Simulation summary

| Crystal | Symmetry | Case | Method | Remark | Result | observed |
|---|---|---|---|---|---|---|
| Pt2InF8 | C2/m | +1% equibiaxial strain in (010) | HISS | - | density of states within about 0.4 eV of the Fermi level 0.165 states/eV per atom | - |
| LaY2Au2Zn | I4mm | - | r2SCAN | - | density of states within about 0.4 eV of the Fermi level 0.693 states/eV per atom; highest zone-centre vibration of the computed cell 166.1 cm⁻¹; energy of mixing from Y3Au2Zn and La3Au2Zn in the P4/mmm structure 20.11 meV/atom | - |
| Zr4VWN6 | C2/m | - | r2SCAN | not the ground state | density of states within about 0.4 eV of the Fermi level 0.272 states/eV per atom; spin polarisation near the Fermi level 25.03 %; highest zone-centre vibration of the computed cell 577.2 cm⁻¹; largest spin moment on one atom 2.006 μB | - |
| CaAg4Au | R3m | - | r2SCAN | - | density of states within about 0.4 eV of the Fermi level 0.373 states/eV per atom; highest zone-centre vibration of the computed cell 236.6 cm⁻¹; energy of mixing from CaAu5 and CaAg5 in the F-43m structure -34.43 meV/atom | - |
| Ag3SF2 | C2/m | - | r2SCAN | - | density of states within about 0.4 eV of the Fermi level 0.273 states/eV per atom | - |
| rocksalt scandium monophosphide | - | - | vdW-DF3-opt1 | - | density of states within about 0.4 eV of the Fermi level 0.138 states/eV per atom | - |
| Mn2Ge | I4/mmm | - | r2SCAN | - | density of states within about 0.4 eV of the Fermi level 0.652 states/eV per atom; spin polarisation near the Fermi level -41.45 %; largest spin moment on one atom 3.945 μB | - |
| VCrNi10 | C2/m | - | N12 | - | density of states within about 0.4 eV of the Fermi level 1.308 states/eV per atom; spin polarisation near the Fermi level 9.94 %; largest spin moment on one atom 1.359 μB; energy of mixing from CrNi5 and VNi5 in the Cmmm structure -0.923 meV/atom | - |
| La4SnSe3 | I4/mmm | - | HSE06 | - | density of states within about 0.4 eV of the Fermi level 0.353 states/eV per atom | - |
| Y3Lu3Ru4In2 | I4/mmm | - | PBEsol | - | density of states within about 0.4 eV of the Fermi level 0.525 states/eV per atom; shear modulus (Hill average) 46.34 GPa; Young's modulus (Hill average) 120.1 GPa; highest zone-centre vibration of the computed cell 200.8 cm⁻¹; energy of mixing from Y3Ru2In and Lu3Ru2In in the P4/mmm structure 4.736 meV/atom; Poisson's ratio (Hill average) 0.296 | - |
| ordered Mg0.75Hg0.25Se | Pm-3m | - | PBEsol | - | density of states within about 0.4 eV of the Fermi level 0.113 states/eV per atom; shear modulus (Hill average) 35.93 GPa; Young's modulus (Hill average) 91.60 GPa; highest zone-centre vibration of the computed cell 196.6 cm⁻¹; energy of mixing from MgSe and HgSe in the Fm-3m structure 26.91 meV/atom; Poisson's ratio (Hill average) 0.275 | - |
| Mg2Rh | C2/m | - | HISS | - | density of states within about 0.4 eV of the Fermi level 0.242 states/eV per atom | - |
| Sc2Co5NiB4 | Cmmm | - | PBEsol | - | density of states within about 0.4 eV of the Fermi level 0.522 states/eV per atom; shear modulus (Hill average) 144.9 GPa; Young's modulus (Hill average) 361.7 GPa; highest zone-centre vibration of the computed cell 737.2 cm⁻¹; Poisson's ratio (Hill average) 0.248; longitudinal speed of sound in a polycrystal 8.000 km/s | - |
| delta-TiCu | P4/mmm | - | PBEsol | - | density of states within about 0.4 eV of the Fermi level 1.132 states/eV per atom; highest zone-centre vibration of the computed cell 296.4 cm⁻¹ | - |
| HfZr3Pb8 | Cm | - | vdW-DF-cx | - | density of states within about 0.4 eV of the Fermi level 0.443 states/eV per atom | - |
| Ni6InSn5 | R32 | - | PBEsol | - | density of states within about 0.4 eV of the Fermi level 0.515 states/eV per atom; shear modulus (Hill average) 48.45 GPa; Young's modulus (Hill average) 128.8 GPa; highest zone-centre vibration of the computed cell 258.1 cm⁻¹; Poisson's ratio (Hill average) 0.329; longitudinal speed of sound in a polycrystal 4.665 km/s | - |
| TiRh2Ge | I4/mmm | - | HSE06 | - | density of states within about 0.4 eV of the Fermi level 0.191 states/eV per atom; highest zone-centre vibration of the computed cell 324.0 cm⁻¹ | - |
| B2 ScRu | Pm-3m | - | revTPSS | - | density of states within about 0.4 eV of the Fermi level 0.915 states/eV per atom | - |
| MgYScPt2 | F222 | - | AM05 | - | density of states within about 0.4 eV of the Fermi level 0.683 states/eV per atom | - |
| FeN2 | Pnnm | - | AM05 | - | density of states within about 0.4 eV of the Fermi level 0.883 states/eV per atom; largest spin moment on one atom 0.000 μB | - |
| GaAl5N5P | P3m1 | +2% equibiaxial strain in (0001) | PBEsol | - | density of states within about 0.4 eV of the Fermi level 0.068 states/eV per atom; mean in-plane stress, positive in tension 5.596 GPa | - |
| Y6BiO12 | R-3 | - | SG4 | - | density of states within about 0.4 eV of the Fermi level 0.581 states/eV per atom | - |
| Ti8Fe2ZnCd | I4/mmm | +1.5% [001] uniaxial strain, lateral dimensions fixed | HISS | - | density of states within about 0.4 eV of the Fermi level 0.474 states/eV per atom; energy relative to the unstrained cell 1.598 meV/atom; uniaxial stress, positive in tension 2.234 GPa | - |
| SrPtAgGe2 | F222 | - | PBEsol | - | density of states within about 0.4 eV of the Fermi level 0.464 states/eV per atom; highest zone-centre vibration of the computed cell 210.2 cm⁻¹ | - |
| TaNb2Au6Pb3 | Cmmm | - | PBEsol | - | density of states within about 0.4 eV of the Fermi level 0.587 states/eV per atom; shear modulus (Hill average) 26.38 GPa; Young's modulus (Hill average) 73.39 GPa; Poisson's ratio (Hill average) 0.391; longitudinal speed of sound in a polycrystal 3.119 km/s; transverse speed of sound in a polycrystal 1.319 km/s | - |
| FePt (iron platinum) | Fddd | - | r2SCAN | - | density of states within about 0.4 eV of the Fermi level 0.669 states/eV per atom; spin polarisation near the Fermi level -59.71 %; largest spin moment on one atom 3.272 μB | FePt (chemically ordered): ordered moment = 2.8 μB (for Fe, neutron diffraction) |
| TlBi | P4/mmm | - | HSE06 | - | density of states within about 0.4 eV of the Fermi level 0.413 states/eV per atom | - |
| HfIn2 | P4/mmm | - | rev-vdW-DF2 | - | density of states within about 0.4 eV of the Fermi level 0.692 states/eV per atom | - |
| Ag2HgSnSe2Te2 | Fmm2 | - | LAK | - | density of states within about 0.4 eV of the Fermi level 0.106 states/eV per atom | - |
| V3CN2 | Ima2 | - | HSE06 | - | density of states within about 0.4 eV of the Fermi level 0.183 states/eV per atom | - |
| Ba10CaLa | I4/mmm | - | HSE06 | - | density of states within about 0.4 eV of the Fermi level 1.222 states/eV per atom; shear modulus (Hill average) 4.80 GPa; Young's modulus (Hill average) 12.13 GPa; highest zone-centre vibration of the computed cell 107.0 cm⁻¹; Poisson's ratio (Hill average) 0.262; longitudinal speed of sound in a polycrystal 2.071 km/s | - |
| V2TaCrNb2C6 | C2 | - | LDA | not the ground state | density of states within about 0.4 eV of the Fermi level 0.589 states/eV per atom; largest spin moment on one atom 0.000 μB | - |